DFT results

BaCaMg4Sb4 in Cmme (2 + 2 superlattice) was studied in hybrid DFT (HSE06), where its onset of strong absorption (10 per μm) equals 2.034 eV, its reflectance at 589 nm equals 41.95 %, its refractive index at 589 nm equals 4.580, its extinction coefficient at 589 nm equals 0.653, its refractive index at 193 nm equals 0.936 and its extinction coefficient at 193 nm equals 2.238.
LaYZn2As2O2 in P21/m (2 + 2 superlattice) was studied in hybrid DFT (HSE06), where its onset of strong absorption (10 per μm) equals 2.970 eV, its reflectance at 589 nm equals 28.18 %, its refractive index at 589 nm equals 3.263, its extinction coefficient at 589 nm equals 0.004, its refractive index at 193 nm equals 1.411 and its extinction coefficient at 193 nm equals 2.123.
cubic ordered Mg0.75Zn0.25S in No. 215 was studied in hybrid DFT (HSE06), where its onset of strong absorption (10 per μm) equals 5.084 eV, its reflectance at 589 nm equals 12.21 %, its refractive index at 589 nm equals 2.074, its extinction coefficient at 589 nm equals 0.000, its refractive index at 193 nm equals 2.994 and its extinction coefficient at 193 nm equals 0.851.
Within hybrid DFT (HSE06), LaLuK2F8 in P4/mmm (2 + 2 superlattice) is found to have an onset of strong absorption (10 per μm) of 9.675 eV, a reflectance at 589 nm of 3.994 %, a refractive index at 589 nm of 1.500, an extinction coefficient at 589 nm of 0.000, a refractive index at 193 nm of 1.587 and an extinction coefficient at 193 nm of 0.000.